Crystal  Symmetry  Case  Theory  Remark  Valence band maximum below the vacuum level [eV]
rhombohedral SiSbTe3  R-3, No. 148  2D sheet, thickness of 2 layers  HSE06+D3  -  5.08
2H-VSe2  P63/mmc  sheet, 2 layers  HSE06+D3(BJ)  -  5.97
monoclinic PtSnSSe3  Cm, No. 8  2D sheet, thickness 1 layer  HSE06+D3  doubtful  6.26
TaOI2  C2/m  sheet, 2 layers  rVV10  -  5.12
InAlTe3  P21/c  (010) surface, 12.2 Å film  r²SCAN  -  5.78
LaFI2  -  2D sheet  r²SCAN+rVV10  -  6.79
tetragonal Zn2Hg2MgSe5 (1 0 0)  I-4m2, No. 119  6.2 Å slab  MS-B86bl  -  5.31
Na3Ba3AsSb2  -  (10-10) film, about 7 Å thick (on the ordered crystal's own axes), with Ca for the outermost Ba  r²SCAN  -  3.66
monoclinic Pt4ZrS5Se5  Cm, No. 8  2D sheet, thickness 1 layer  HISS+SOC  doubtful  6.50
rhombohedral LaK3Br6 (11-20)  R-3, No. 148  16.5 Å slab  HSE  -  7.00
LiFeAl2O6  C2/m  (010) surface, 4.2 Å film  HISS  not the ground state  7.56
orthorhombic Ba3SiI2 (0 1 0)  Fddd, No. 70  6.9 Å slab  HISS  -  2.78
AgCu2PSe4  I-42m  (100) surface, 14.3 Å film  GGA-PBEsol  -  5.24
trigonal SnPbMgS3 (11-20)  P3m1, No. 156  7.9 Å slab  SCAN+rVV10  -  4.90
trigonal AlGeP (11-20)  P3m1, No. 156  7.8 Å slab  LDA  -  5.18
orthorhombic Al2BAs3 (0 1 0)  Imm2, No. 44  22.8 Å slab  r²SCAN  -  4.84